DFT results

Crystal; System; Theory; Remark; Ionization energy averaged over both surfaces [eV]; Electron affinity E_vac − EC (avg. of both sides) [eV]; Computed bandgap (counting any surface states) [eV]
freestanding (110)-oriented HfO2 thin film 8 cation layers thick, cut from the ferroelectric orthorhombic Pca2_1 phase; c as polar axis, both surfaces N-substituted, each with 1 × 2 N replacing 1 × 3 O per 36 Å²; one-shot HSE06 on r2SCAN+rVV10 orbitals and geometries; "not checked against measurements; the k-mesh can miss a band edge"; 5.99; 1.34; 4.65